Q: What does PBEsol give for PbSn5Se2S4 (C2, No. 5)?
A: The E_form is -0.46 eV atom⁻¹.

Q: What does SevenNet-0 (machine-learned potential) give for ordered In0.5Al0.5Se0.5S0.5 (Cm, No. 8)?
A: The E_form is -0.74 eV atom⁻¹.

Q: What does SevenNet-0 (machine-learned potential) give for Sc4SiSe3 (I4/mmm, No. 139)?
A: The E_form is -1.45 eV atom⁻¹.

Q: What does r2SCAN give for ordered Sn0.5Ge0.25Si0.25 (I2_12_12_1, No. 24)?
A: The E_form is 0.09 eV atom⁻¹.